First-principles data

r2SCAN+U predicts that Ba7CuFe8As16O44 (P1) has a formation energy of -1.87 eV per atom.
r2SCAN+rVV10 predicts that the barium copper oxide BaCu2O4 (P4/mnc) has a volume of 15.5 Å³ per atom.
r2SCAN+rVV10 gives LiBaAl3N4 (P42/m) a formation energy of -1.34 eV per atom.
learned potential, on a structure that it relaxed and DFT didn't gives the (0001) surface of Pb9Nb8S16F18 (P-3) (slab: large) an adsorption energy of H by a learned potential, on a structure that it relaxed and DFT didn't of -0.33 eV, an adsorption energy of OOH by a learned potential, on a structure that it relaxed and DFT didn't of 4.34 eV and an adsorption energy of H less that of OOH by a learned potential, on a structure that it relaxed and DFT didn't of -4.67 eV.
a search for hops corrected in HSE06 (with a learned potential, which alone relaxed some or all structures) gives tin monoxide (Pca21) (ion: O, by: vacancy, directions: 1) (remark: here with no correction for the supercell's size) a migration barrier for O by vacancies along the easiest path, by HSE06 of 0.53 eV.
r2SCAN+rVV10 gives K3Au intermetallic (Cmce) a density of 2.75 g/cm³, an energy above competing phases of 40 meV/atom, a cohesive energy of 1.75 eV/atom and a states at Fermi level of 0.37 per eV per atom.
HSEsol predicts that CsRbWMo2Tc3Sb3Se3 (P21/m) has a formation energy of -0.48 eV per atom.
r²SCAN gives the (100) surface of LiBa4Ni (F-43m) a surface energy of 0.39 J/m².
HSEsol gives Na19Ag4InGe8Se28 (P-1) a net magnetic moment of 0.00 μB per atom.
r2SCANh predicts that CsBa31Ti7PN32 (P1) has a calculated band gap of 1.88 eV.
r²SCAN predicts that Li11Ti24N36 (P2/m) has a density of 4.14 g/cm³, an energy above competing phases of 52 meV/atom, a cohesive energy of 5.82 eV/atom and a states at Fermi level of 0.09 per eV per atom.
r²SCAN predicts that the magnesium zinc oxide Mg7Zn5O12 (P4/mmm) has a net magnetic moment of 0.00 μB per atom.
r²SCAN gives Lu7NbSn16 intermetallic (P-1) a density of 9.10 g/cm³, an energy above competing phases of 29 meV/atom, a cohesive energy of 4.14 eV/atom and a states at Fermi level of 0.37 per eV per atom.
G0W0@r2SCAN (with r2SCAN's spin-orbit coupling added) gives selenium dioxide (P212121) a calculated least direct gap by G0W0 with spin-orbit coupling of 5.49 eV and a calculated excess of the least direct gap over the band gap by G0W0 with spin-orbit coupling of 0.00 eV.
r2SCAN+U predicts that Ca4NiCo3Si8O24 (P1) has a density of 3.76 g/cm³ and an energy above competing phases of 0 meV/atom.
r²SCAN predicts that SnGeO3 (P-31c) has a formation energy of -1.67 eV per atom.
HSE gives BaSr7Si4Se6 (P21/m) a calculated band gap of 1.67 eV.
r²SCAN gives hexagonal strontium nickelate a calculated band gap of 1.67 eV.
r²SCAN gives CoNiSn intermetallic (P63/mmc) a shear modulus of 57 GPa and a Young's modulus of 152 GPa.
r²SCAN gives Ti5TaPd8 (Pmmm) a shear modulus of 49 GPa and a Young's modulus of 133 GPa.
r2SCAN+rVV10 predicts that the barium antimonide Ba4Sb3 (I-43d) has a shear modulus of 15 GPa and a Young's modulus of 39 GPa.
r2SCAN+rVV10 gives the (111) surface of CsVO2Cl2 (Pnma) a surface energy of 0.24 J/m².
r2SCAN+rVV10 gives Zr8Sn2N7 (P-3m1) a net magnetic moment of 0.00 μB per atom.
r²SCAN gives Ag16Hg7AlRuSi7O32 (Cmm2) a volume of 14.3 Å³ per atom.
HSE predicts that RaAg2GeSe4 (I-42m) has a calculated least direct gap of 1.60 eV.
r2SCAN+rVV10 predicts that the cesium silver arsenide Cs2AgAs (Cmcm) has a volume of 35.5 Å³ per atom.
r²SCAN predicts that In8Ga6AlMoF32 (P1) has a density of 4.86 g/cm³, an energy above competing phases of 30 meV/atom and a cohesive energy of 4.14 eV/atom.
Measurements on Hf3N4 (phase not stated) find a bulk modulus of 227 GPa. GGA-PBEsol gives hafnium(IV) nitride (P-1) a bulk modulus of 193 GPa.
r²SCAN predicts that the lanthanum bismuth oxide LaBiO4 (C2/c) has a shear modulus of 53 GPa and a Young's modulus of 138 GPa.
r2SCAN+U predicts that the potassium copper nickel oxide K2CuNiO4 (Pmn21) has a largest atomic moment of 0.87 μB, a magnetisation of 0.00 T and a lead of parallel spins over the best other order of -1 meV per magnetic atom.
r²SCAN gives Cs2PbW3O12 (P213) an energy of a vacancy of O in a face of -0.62 eV.
r²SCAN gives Li4Ca3Si2N6 (C2/c) a bulk modulus of 100 GPa.